DFT results

Au2Bi (space group #227) (at 0.5 GPa) was studied in GGA-PBE, where its lowest zone-center optical phonon frequency (negative if imaginary) equals 15.69 1/cm.

ScTaAg2Ga2 (space group Pmc21) was studied in MACE-MPA-0 (machine-learned potential), where its lowest zone-center optical phonon frequency (negative if imaginary) equals 63.48 1/cm.

Within PET-OMAD-S+D3(BJ) (machine-learned potential), ZnSnN2 (space group R-3m) (on the lattice of ZnGeN2) is found to have a lowest zone-center optical phonon frequency (negative if imaginary) of 170.4 1/cm.

Within GFN1-xTB (tight binding), fluorite-type cobalt disilicide (space group #225) (under uniaxial strain of -1.2% in the [111] direction) is found to have a lowest zone-center optical phonon frequency (negative if imaginary) of 311.0 1/cm.

Within PET-OMat-S+D3(BJ) (machine-learned potential), InGaSb2 (space group P3m1) is found to have a lowest zone-center optical phonon frequency (negative if imaginary) of 26.42 1/cm.

SnSi2C3 (space group #36) was studied in GGA-PBEsol, where its lowest zone-center optical phonon frequency (negative if imaginary) equals 140.9 1/cm, its relative permittivity εr (electronic contribution, averaged over directions) equals 8.210 and its long-wavelength index of refraction (isotropic average) equals 2.865.

Within MACE-MPA-0 (machine-learned potential), Ga5AlN3Sb3 (space group #6) is found to have a lowest zone-center optical phonon frequency (negative if imaginary) of 28.84 1/cm.

PtPdGeSi (space group #99) was studied in PET-OMat-S (machine-learned potential), where its lowest zone-center optical phonon frequency (negative if imaginary) equals 92.59 1/cm.

Within r2SCAN meta-GGA, KNaH2 (space group P4/mmm) (remark: doubtful) is found to have a lowest zone-center optical phonon frequency (negative if imaginary) of -215.7 1/cm.

Sc2GaN3 (space group #164) (-2.25% isotropic strain within the (0001) plane) was studied in vdW-DF-C09, where its lowest zone-center optical phonon frequency (negative if imaginary) equals 134.5 1/cm.

Within SevenNet-0 (machine-learned potential), SiGe (space group #44) is found to have a lowest zone-center optical phonon frequency (negative if imaginary) of 69.97 1/cm.

LaAuAl3 (space group I4mm) (at 6 GPa) was studied in GGA-PBEsol, where its lowest zone-center optical phonon frequency (negative if imaginary) equals 90.29 1/cm.

SnGeSeTe (space group Pmm2) was studied in PET-MAD-S 1.6 (machine-learned potential), where its lowest zone-center optical phonon frequency (negative if imaginary) equals -27.69 1/cm.

B1 silicon carbide (+3% isotropic strain within the (001) plane) was studied in PET-OMat-S (machine-learned potential), where its lowest zone-center optical phonon frequency (negative if imaginary) equals 188.0 1/cm.

Within GGA-PBE, cubic barium chloride (space group #225) (+1.5% uniaxial deformation along [001], cell otherwise fixed) is found to have a lowest zone-center optical phonon frequency (negative if imaginary) of 110.0 1/cm, a relative permittivity εr (electronic contribution, averaged over directions) of 2.868, a long-wavelength index of refraction (isotropic average) of 1.694 and a signed birefringence (nε − nω) of 0.004. When unstrained BaCl2 (monoclinic) is measured, the refractive index is 1.7361 (anisotropic crystal).

Within GFN1-xTB (tight binding), SnGe3 (space group #186) (+1% biaxial strain parallel to (0001), zero out-of-plane strain) is found to have a lowest zone-center optical phonon frequency (negative if imaginary) of 30.93 1/cm.

cubic Laves phase LuAl2 (space group Fd-3m) was studied in GGA-PBEsol, where its lowest zone-center optical phonon frequency (negative if imaginary) equals 128.4 1/cm.

Within MACE-MPA-0 (machine-learned potential), scandium tantalate (space group #4) is found to have a lowest zone-center optical phonon frequency (negative if imaginary) of 105.3 1/cm.

Within r2SCAN meta-GGA, germanium carbide (space group #156) (-4.5% biaxial strain parallel to (0001), zero out-of-plane strain) is found to have a lowest zone-center optical phonon frequency (negative if imaginary) of 106.3 1/cm.

Sn6C5Ge (space group P3m1) was studied in SevenNet-0 (machine-learned potential), where its lowest zone-center optical phonon frequency (negative if imaginary) equals 36.90 1/cm.

Within PET-MAD-S 1.6 (machine-learned potential), SrPtSb (space group #187) (keeping the BaPtSb lattice) is found to have a lowest zone-center optical phonon frequency (negative if imaginary) of 48.35 1/cm.

Within DFT-LDA, alpha-germanium telluride (space group #160) is found to have a lowest zone-center optical phonon frequency (negative if imaginary) of 88.12 1/cm.

Within PET-MAD-S 1.6 (machine-learned potential), GaBPSb (space group #156) (-1.6% isotropic strain within the (10-10) plane) is found to have a lowest zone-center optical phonon frequency (negative if imaginary) of 82.56 1/cm.

CsPbBr2I (space group #123) (+1.6% isotropic strain within the (100) plane) was studied in PET-OMat-S (machine-learned potential), where its lowest zone-center optical phonon frequency (negative if imaginary) equals -27.86 1/cm.

InAlAsBi (space group #160) was studied in GGA-PBEsol, where its lowest zone-center optical phonon frequency (negative if imaginary) equals 35.85 1/cm.

ZrNb2TiSi4 (space group #25) was studied in PET-OMat-S (machine-learned potential), where its lowest zone-center optical phonon frequency (negative if imaginary) equals -57.24 1/cm.

Within r2SCAN meta-GGA, LaRu3Si2 (space group #191) (at 12 GPa) (remark: doubtful: it relaxed to a cell whose proportions differ from the given one's by over 8%) is found to have a lowest zone-center optical phonon frequency (negative if imaginary) of 61.69 1/cm.

Al2GaAs3 (space group I-4m2) was studied in GGA-PBE, where its lowest zone-center optical phonon frequency (negative if imaginary) equals 80.77 1/cm.

spinel ZnCr2S4 (space group Fd-3m) (-1.5% uniaxial strain along [001]) was studied in GGA-PBE, where its lowest zone-center optical phonon frequency (negative if imaginary) equals 121.6 1/cm.

AlBN2 (space group #160) (-0.5% isotropic strain within the (0001) plane) was studied in PET-MAD-S 1.6 (machine-learned potential), where its lowest zone-center optical phonon frequency (negative if imaginary) equals 318.6 1/cm.

O1-nickel dioxide was studied in r2SCAN+rVV10, where its lowest zone-center optical phonon frequency (negative if imaginary) equals 533.5 1/cm.

Al2PAs (space group Pm) was studied in PET-OMat-S+D3(BJ) (machine-learned potential), where its lowest zone-center optical phonon frequency (negative if imaginary) equals 65.45 1/cm.